an isolated pair of neutral F and Rh atoms, lowest electronic state found, classical scattering by the repulsive part of the potential, by centre-of-mass energy / scalar-relativistic ωB97M-V (remark: not checked against measurements) / elastic momentum-transfer cross section Qm at 100 eV 2.77 Å² / elastic momentum-transfer cross section Qm at 300 eV 1.67 Å² / elastic momentum-transfer cross section Qm at 1000 eV 0.868 Å² / elastic momentum-transfer cross section Qm at 3000 eV 0.404 Å²
neutral Ga atom interacting with a neutral Tl atom in vacuum, lowest electronic state found, classical scattering, repulsive part of the potential, vs. center-of-mass energy / scalar-relativistic r2SCAN (remark: not checked against measurements) / elastic momentum-transfer cross section Qm at 100 eV 4.83 Å² / elastic momentum-transfer cross section Qm at 300 eV 3.15 Å² / elastic momentum-transfer cross section Qm at 1000 eV 1.77 Å² / elastic momentum-transfer cross section Qm at 3000 eV 0.981 Å²
neutral Cd atom interacting with a neutral Lu atom in vacuum, lowest electronic state found, classical scattering, repulsive part of the potential, vs. center-of-mass energy / scalar-relativistic Hartree-Fock (remark: not checked against measurements) / elastic momentum-transfer cross section Qm at 100 eV 5.31 Å² / elastic momentum-transfer cross section Qm at 300 eV 3.37 Å² / elastic momentum-transfer cross section Qm at 1000 eV 1.96 Å² / elastic momentum-transfer cross section Qm at 3000 eV 1.11 Å²
neutral H atom interacting with a neutral P atom in vacuum, lowest electronic state found, classical scattering, repulsive part of the potential, vs. center-of-mass energy / scalar-relativistic CCSD(T) (remark: not checked against measurements) / elastic momentum-transfer cross section Qm at 100 eV 0.730 Å² / elastic momentum-transfer cross section Qm at 300 eV 0.268 Å² / elastic momentum-transfer cross section Qm at 1000 eV 0.0736 Å² / elastic momentum-transfer cross section Qm at 3000 eV 0.0186 Å²
an isolated pair of neutral C and Ni atoms, lowest electronic state found, classical scattering by the repulsive part of the potential, by centre-of-mass energy / scalar-relativistic r2SCAN (remark: not checked against measurements) / elastic momentum-transfer cross section Qm at 100 eV 1.77 Å² / elastic momentum-transfer cross section Qm at 300 eV 1.06 Å² / elastic momentum-transfer cross section Qm at 1000 eV 0.506 Å² / elastic momentum-transfer cross section Qm at 3000 eV 0.209 Å²
neutral S atom interacting with a neutral Zr atom in vacuum, lowest electronic state found, classical scattering, repulsive part of the potential, vs. center-of-mass energy / scalar-relativistic CCSD(T) (remark: not checked against measurements; less sure, as one determinant describes the pair poorly) / elastic momentum-transfer cross section Qm at 100 eV 3.98 Å² / elastic momentum-transfer cross section Qm at 300 eV 2.40 Å² / elastic momentum-transfer cross section Qm at 1000 eV 1.16 Å² / elastic momentum-transfer cross section Qm at 3000 eV 0.556 Å²
an isolated pair of neutral Cr and Ga atoms, lowest electronic state found, classical scattering by the repulsive part of the potential, by centre-of-mass energy / scalar-relativistic CCSD(T) (remark: not checked against measurements; less sure, as one determinant describes the pair poorly) / elastic momentum-transfer cross section Qm at 100 eV 3.61 Å² / elastic momentum-transfer cross section Qm at 300 eV 2.17 Å² / elastic momentum-transfer cross section Qm at 1000 eV 1.10 Å² / elastic momentum-transfer cross section Qm at 3000 eV 0.571 Å²
neutral Ar atom interacting with a neutral Sr atom in vacuum, lowest electronic state found, classical scattering, repulsive part of the potential, vs. center-of-mass energy / scalar-relativistic PBE0 (remark: not checked against measurements) / elastic momentum-transfer cross section Qm at 100 eV 4.51 Å² / elastic momentum-transfer cross section Qm at 300 eV 2.55 Å² / elastic momentum-transfer cross section Qm at 1000 eV 1.21 Å² / elastic momentum-transfer cross section Qm at 3000 eV 0.578 Å²